Calculated properties

* surface reaction AlH(Me-amd)(ads) → AlH(ads) + Me-amd(ads) on Al/Rh-terminated RhAl(110), Me-amd: N,N'-dimethylacetamidinate: RPBE//rev-vdW-DF2 (remark: this method puts whole depositions too far uphill) energy of reaction with all species adsorbed separately 1.52 eV